DFT results

## ordered In$_{0.5}$Al$_{0.5}$P (space group P$\bar{4}$m2), Sn$_\text{In}$
r2SCAN results
remark: this charge state isn't settled
distance from the Sn atom to its nearest neighbour, P (charge 0): 2.60 Å
displacement of the Sn atom from the lattice site (charge 0): 0.01 Å